DFT results

r²SCAN+U shifted to the HSE06 gap run on CoGeF6 (space group R-3) finished: E_onset (direct absorption, α = 1/μm) = 6.07 eV, calculated onset energy in excess of the band gap E_g = 0.87 eV, E_onset (direct absorption, α = 10/μm) = 7.69 eV, direct optical absorption coefficient α at λ = 589 nm = 0.00 per μm, photovoltaic efficiency limit of a 0.5 μm film from direct optical transitions = 0.0 %
r²SCAN+rVV10 shifted to the HSE06 gap run on CaZnBr4 (space group Cmcm) finished: E_onset (direct absorption, α = 1/μm) = 4.78 eV, calculated onset energy in excess of the band gap E_g = 0.16 eV, E_onset (direct absorption, α = 10/μm) = 5.74 eV, direct optical absorption coefficient α at λ = 589 nm = 0.00 per μm, photovoltaic efficiency limit of a 0.5 μm film from direct optical transitions = 0.0 %
r²SCAN shifted to the HSE06 gap run on GaRhF6 (space group R-3) finished: E_onset (direct absorption, α = 1/μm) = 4.28 eV, calculated onset energy in excess of the band gap E_g = 0.19 eV, E_onset (direct absorption, α = 10/μm) = 4.47 eV, direct optical absorption coefficient α at λ = 589 nm = 0.00 per μm, photovoltaic efficiency limit of a 0.5 μm film from direct optical transitions = 0.0 %
r²SCAN+rVV10 shifted to the HSE06 gap run on C10H16ClN (space group P21) finished: E_onset (direct absorption, α = 1/μm) = 5.58 eV, calculated onset energy in excess of the band gap E_g = 0.14 eV, E_onset (direct absorption, α = 10/μm) = 5.68 eV, direct optical absorption coefficient α at λ = 589 nm = 0.00 per μm, photovoltaic efficiency limit of a 0.5 μm film from direct optical transitions = 0.0 %